Computed values

LDA run on blue gold (AuIn2), Hg_In center, 1 in 16 finished: density of states within about 0.4 eV of the Fermi level = 0.343 states/eV per atom
HSE06 run on Mg3Ru [I4/mmm], neutral Ru_Mg center (site 2 of 3), 32-atom cell finished: density of states within about 0.4 eV of the Fermi level = 0.435 states/eV per atom